Calculations on the point defect Zr_Sc (next to 3 Ge, 10 Sc and 2 Te) in Sc10Ge3Te3 (space group P-62m) (1 out of 20) with PBEsol yield an electronic DOS in a window of about ±0.4 eV centered on the Fermi energy of 0.770 states/eV per atom.